Computed values

Formula	Symmetry	Theory	Energy of formation [eV/atom]
NaLiTe	P4/nmm	PET-OMAD-S (machine-learned potential)	-0.99
CaLaPd	Cmcm	SevenNet-l3i5 (machine-learned potential)	-0.58
ZrW2B2	I4/mmm	TM	-0.35
K3Ta2PO9	P-3m1	MACE-MPA-0 (machine-learned potential)	-2.45